Simulation summary

compound  system  method  remark  result
a-In-Zn-O (cation ratio In:Zn = 1:3)  In atom (bonded to 6 O; 3.92 Å from the defect) at an O vacancy (charge +2; the missing O was bonded to 1 In and 3 Zn; nearest metals Zn at 2.0 Å, Zn at 2.3 Å, In at 2.6 Å, Zn at 2.7 Å and Zn at 3.3 Å)  DFT (r2SCAN)  such values missed their lab check, which had only other elements; a learned potential made the glass  ¹¹⁵In quadrupolar coupling constant C_Q -124 MHz; quadrupolar asymmetry parameter ηQ 0.86
amorphous In-Ga oxide (In:Ga = 3:1)  In atom (bonded to 5 O at 2.08 to 2.22 Å), defect-free, quenched sample 1  DFT (r2SCAN)  such values missed their lab check, which had only other elements; a learned potential made the glass  ¹¹⁵In quadrupolar coupling constant C_Q -256 MHz; quadrupolar asymmetry parameter ηQ 0.81
amorphous InGaZnO4 (cooled at 3 K/ps)  In atom (bonded to 6 O; 3.63 Å from the defect) at interstitial H (charge -1; as a hydroxyl; nearest metals Zn at 2.3 Å, Ga at 2.3 Å, In at 2.5 Å, Ga at 2.8 Å and In at 2.8 Å)  LAK on r²SCAN geometries  such values missed their lab check, which had only other elements; a learned potential made the glass; it may ionize in a larger cell; metals trap two of the electrons, and in HSE06 such forms are almost never as stable as charge +1  ¹¹⁵In quadrupolar coupling constant C_Q -232 MHz
amorphous oxide with a metal composition of In:Ga:Zn = 2:2:1  In atom (bonded to 6 O; 3.55 Å from the defect) at interstitial H (charge -1; as a hydroxyl; nearest metals In at 2.6 Å, In at 2.6 Å, In at 2.7 Å, Ga at 2.8 Å and In at 2.8 Å)  DFT (r2SCAN)  such values missed their lab check, which had only other elements; a learned potential made the glass; it may ionize in a larger cell; metals trap two of the electrons, and in HSE06 such forms are almost never as stable as charge +1; the sign means little, as η is near 1  ¹¹⁵In quadrupolar coupling constant C_Q -160 MHz; quadrupolar asymmetry parameter ηQ 0.97
amorphous oxide with a metal composition of In:Ga:Zn = 2:1:1  In atom (bonded to 6 O at 2.10 to 2.21 Å), defect-free quenched configuration #7  r²SCAN with semicore states  such values missed their lab check, which had only other elements; a learned potential made the glass  ¹¹⁵In quadrupolar coupling constant C_Q 106 MHz
amorphous In-Ga-Zn oxide (In:Ga:Zn = 1:1:4)  In atom (bonded to 5 O; 3.80 Å from the defect) at an O vacancy (charge +2; the missing O was bonded to 2 In and 2 Zn; nearest metals Zn at 2.4 Å, In at 2.4 Å, In at 2.4 Å, Zn at 2.9 Å and Zn at 3.4 Å)  HSE06 on r²SCAN geometries  such values missed their lab check, which had only other elements; a learned potential made the glass  ¹¹⁵In quadrupolar coupling constant C_Q -266 MHz
amorphous oxide with a metal composition of In:Ga:Zn = 3:2:1  In atom (neighbours O at 2.01, 2.06, 2.11 and 2.15 Å; nearest metal Ga at 3.27 Å; 3.5 Å from the defect) at interstitial H (charge +1; as a hydroxyl; nearest metals Ga at 2.4 Å, Ga at 2.7 Å, In at 2.8 Å, Ga at 3.1 Å and Ga at 3.4 Å)  DFT (r2SCAN)  such values missed their lab check, which had only other elements; a learned potential made the glass  ¹¹⁵In quadrupolar coupling constant C_Q -347 MHz; quadrupolar asymmetry parameter ηQ 0.46
amorphous oxide with a metal composition of In:Ga:Zn = 1:3:2  In atom (bonded to 5 O at 2.07 to 2.23 Å), defect-free quenched configuration #7  r²SCAN with semicore states  such values missed their lab check, which had only other elements; a learned potential made the glass  ¹¹⁵In quadrupolar coupling constant C_Q -243 MHz
a-In-Zn-O (cation ratio In:Zn = 1:1)  In atom (bonded to 6 O; 3.43 Å from the defect) at an O vacancy (charge +2; the missing O was bonded to 3 In; nearest metals In at 1.9 Å, In at 2.1 Å, In at 2.6 Å, Zn at 2.9 Å and Zn at 3.3 Å)  HSE06 on r²SCAN geometries  such values missed their lab check, which had only other elements; a learned potential made the glass  ¹¹⁵In quadrupolar coupling constant C_Q 201 MHz
amorphous oxide with a metal composition of In:Ga:Zn = 4:1:1  In atom (bonded to 5 O at 2.02 to 2.29 Å), defect-free quenched configuration #1  DFT (r2SCAN)  such values missed their lab check, which had only other elements; a learned potential made the glass  ¹¹⁵In quadrupolar coupling constant C_Q -242 MHz; quadrupolar asymmetry parameter ηQ 0.85
amorphous oxide with a metal composition of In:Ga:Zn = 1:4:1  In atom (bonded to 6 O at 2.10 to 2.50 Å), defect-free quenched configuration #1  HSE06 on r²SCAN geometries  such values missed their lab check, which had only other elements; a learned potential made the glass  ¹¹⁵In quadrupolar coupling constant C_Q -255 MHz
amorphous In-Ga oxide (In:Ga = 1:2)  In atom (bonded to 6 O at 2.09 to 2.41 Å), defect-free, quenched sample 2  LAK on r²SCAN geometries  such values missed their lab check, which had only other elements; a learned potential made the glass; the sign means little, as η is near 1  ¹¹⁵In quadrupolar coupling constant C_Q -155 MHz
amorphous oxide with a metal composition of In:Ga:Zn = 4:2:3  In atom (bonded to 5 O; 3.83 Å from the defect) at interstitial H (charge +1; as a hydroxyl; nearest metals Zn at 2.5 Å, In at 2.6 Å, In at 2.9 Å, In at 3.1 Å and Ga at 3.2 Å)  LAK on r²SCAN geometries  such values missed their lab check, which had only other elements; a learned potential made the glass  ¹¹⁵In quadrupolar coupling constant C_Q 248 MHz
amorphous oxide with a metal composition of In:Ga:Zn = 10:1:1  In atom (bonded to 5 O; 3.79 Å from the defect) at an O vacancy (charge +2; the missing O was bonded to 4 In; nearest metals In at 2.1 Å, In at 2.3 Å, In at 2.7 Å, In at 2.9 Å and In at 3.2 Å)  HSE06 on r²SCAN geometries  such values missed their lab check, which had only other elements; a learned potential made the glass  ¹¹⁵In quadrupolar coupling constant C_Q 330 MHz
amorphous In-Ga-Zn oxide (In:Ga:Zn = 1:1:2)  In atom (bonded to 5 O and 1 H; to 5 O without the defect; 1.95 Å from the defect) at an O vacancy holding one H (charge +1; as H on metal; the missing O was bonded to 1 In and 2 Zn; nearest metals Zn at 1.8 Å, In at 2.0 Å, Zn at 2.8 Å, Zn at 2.9 Å and Zn at 3.0 Å)  LAK on r²SCAN geometries  such values missed their lab check, which had only other elements; a learned potential made the glass  ¹¹⁵In quadrupolar coupling constant C_Q 251 MHz
amorphous oxide with a metal composition of In:Ga:Zn = 5:1:3  In atom (bonded to 6 O; 3.02 Å from the defect) at interstitial H (charge +1; as a hydroxyl; nearest metals In at 2.5 Å, In at 2.6 Å, In at 2.7 Å, In at 2.7 Å and In at 3.0 Å)  LAK on r²SCAN geometries  such values missed their lab check, which had only other elements; a learned potential made the glass  ¹¹⁵In quadrupolar coupling constant C_Q 117 MHz